Computed values

| Crystal | Space group | Case | Method | Remark | Result | experimental value |
|---|---|---|---|---|---|---|
| F6Fr3Lu | I4/m | - | DFT-HSE06 | - | calculated largest eigenvalue gap in the neighborhood of the Fermi level 7.287 eV; calculated energy separation between the highest filled and lowest empty states 7.287 eV | - |
| trigonal GST-147 | - | Lu incorporated on the Sb sublattice (site 1 of 2), 1-in-12 replacement | SCAN+rVV10 | - | calculated largest eigenvalue gap in the neighborhood of the Fermi level 0.452 eV; calculated energy separation between the highest filled and lowest empty states 0.452 eV | GeSb4Te7 (amorphous): optical gap 0.5 eV (film, optical transmission) |
| NaSc2BiO6 | R3 | - | DFT-HSE06 | doubtful | calculated largest eigenvalue gap in the neighborhood of the Fermi level 3.508 eV | - |
| Ga4TeSe3 | Pmn21 | neutral Se vacancy (site 1 of 3), 32-atom cell | rVV10 | - | calculated largest eigenvalue gap in the neighborhood of the Fermi level 0.211 eV; calculated energy separation between the highest filled and lowest empty states 0.211 eV | - |
| BiInO4 | Cmmm | S incorporated on the O sublattice (next to 2 Bi and 1 In), 1-in-16 replacement | mBJ | - | calculated largest eigenvalue gap in the neighborhood of the Fermi level 1.873 eV | - |
| CaLa2O6Sn | R-3 | Ta incorporated on the Sn sublattice, 1-in-4 replacement | DD-PBE0 | - | calculated largest eigenvalue gap in the neighborhood of the Fermi level 3.988 eV; calculated energy separation between the highest filled and lowest empty states 2.257 eV; M_tot per cell 1 Bohr magnetons; largest atomic spin magnetic moment 0.554 Bohr magnetons | - |
| CaSnS2 | P4/nmm | Pb substituting for Sn, 1 in 8 | DFT-HSE06 | - | calculated largest eigenvalue gap in the neighborhood of the Fermi level 0.859 eV; calculated energy separation between the highest filled and lowest empty states 0.859 eV | - |
| Ca2LaAgF8 | I4/mmm | Sr substituting for Ca, 1 in 4 | AM05 | - | calculated largest eigenvalue gap in the neighborhood of the Fermi level 3.533 eV; calculated energy separation between the highest filled and lowest empty states 3.533 eV | - |
| Ga4PAsSb2 | I-4 | Te substituting for P, 1 in 4 | TM | - | calculated largest eigenvalue gap in the neighborhood of the Fermi level 0.561 eV; calculated energy separation between the highest filled and lowest empty states 0.000 eV | - |
| BTO (BaTiO3) | C2221 | Cs incorporated on the Ba sublattice (site 1 of 2), 1-in-6 replacement | r²SCAN+rVV10 | - | calculated largest eigenvalue gap in the neighborhood of the Fermi level 1.675 eV; calculated energy separation between the highest filled and lowest empty states 0.291 eV | undoped BaTiO3 (P4mm): band gap 3.15 eV |
| AgLaS2SrTe | Cmcm | neutral missing Te atom, simulation box of 36 atoms | DFT-HSE06 | - | calculated largest eigenvalue gap in the neighborhood of the Fermi level 1.585 eV; calculated energy separation between the highest filled and lowest empty states 1.585 eV | - |
| SrGaF5 | C2/c | - | DD-RSH-CAM | - | calculated largest eigenvalue gap in the neighborhood of the Fermi level 13.16 eV; calculated energy separation between the highest filled and lowest empty states 13.16 eV | - |
| MgMoN2 | P63/mmc | vanadium incorporated on the Mo sublattice, 1-in-8 replacement | r²SCAN-L | doubtful | calculated largest eigenvalue gap in the neighborhood of the Fermi level 0.574 eV | - |
| AsGa7P6 | R3m | Si incorporated on the Ga sublattice (site 6 of 7), 1-in-21 replacement | DFT-HSE06 | - | calculated largest eigenvalue gap in the neighborhood of the Fermi level 1.885 eV; calculated energy separation between the highest filled and lowest empty states 0.000 eV | - |
| InLiO6Si2 clinopyroxene | - | - | DD-RSH-CAM | - | calculated largest eigenvalue gap in the neighborhood of the Fermi level 7.755 eV; calculated energy separation between the highest filled and lowest empty states 7.755 eV | - |
| FrRb3Te2 | P-4m2 | - | DD-RSH-CAM | - | calculated largest eigenvalue gap in the neighborhood of the Fermi level 3.445 eV; calculated energy separation between the highest filled and lowest empty states 3.445 eV | - |
| ScSi2TaO8 | I-4 | - | DFT-HSE06 | - | calculated largest eigenvalue gap in the neighborhood of the Fermi level 5.225 eV; calculated energy separation between the highest filled and lowest empty states 5.225 eV | - |
| Bi3O6Sc | P21/c | neutral missing Bi atom (6-fold site), simulation box of 40 atoms | DFT-r2SCAN | - | calculated largest eigenvalue gap in the neighborhood of the Fermi level 1.343 eV; calculated energy separation between the highest filled and lowest empty states 0.000 eV | - |
| Al2BInP4 | R3m | - | GW (G₀W₀@r²SCAN) | - | calculated largest eigenvalue gap in the neighborhood of the Fermi level 0.936 eV; calculated energy separation between the highest filled and lowest empty states 0.936 eV | - |
| BaO6OsPb | P312 | neutral H interstitial, simulation box of 27 atoms | DFT-HSE06 | - | calculated largest eigenvalue gap in the neighborhood of the Fermi level 0.923 eV; calculated energy separation between the highest filled and lowest empty states 0.000 eV | - |
| theta-aluminum oxide | C2/m | Er incorporated on the Al sublattice (4-fold site), 1-in-24 replacement | DFT-HSE06 | doubtful | calculated largest eigenvalue gap in the neighborhood of the Fermi level 6.244 eV | undoped Al2O3 (θ, C2/m): band gap 7.4 eV |
| Ba2VN3 | Cmce | P substituting for N (site 2 of 3), 1 in 12 | DFT-PBEsol | - | calculated largest eigenvalue gap in the neighborhood of the Fermi level 1.230 eV; calculated energy separation between the highest filled and lowest empty states 1.230 eV | - |
| Al3Ga2P3Sb2 | Cm | Mg incorporated on the Ga sublattice (site 1 of 2), 1-in-6 replacement | DFT-r2SCAN | - | calculated largest eigenvalue gap in the neighborhood of the Fermi level 0.972 eV; calculated energy separation between the highest filled and lowest empty states 0.000 eV | - |
| Al2AsB4N5 | R3 | - | PBEsol+D3(BJ) | - | calculated largest eigenvalue gap in the neighborhood of the Fermi level 3.170 eV; calculated energy separation between the highest filled and lowest empty states 3.170 eV | - |